Calculated properties

hawleyite (cadmium monosulfide), P-on-S substitution (PS)
functional: DD-RSH-CAM
nearest-neighbour P–Cd distance, charge state 0: 2.52 Å
phosphorus displacement from the lattice site in the 0 charge state: 0.07 Å
nearest-neighbour P–Cd distance, charge state -1: 2.47 Å
phosphorus displacement from the lattice site in the -1 charge state: 0.01 Å